1. Sr₂TaNbF₁₄ (Pm), +0.75% equibiaxial strain in (001): GGA-PBEsol frequency of the lowest Γ-point optical mode (negative values denote imaginary frequencies) 54.04 cm-1, average high-frequency dielectric constant 2.547, static refractive index n(0) averaged over directions 1.596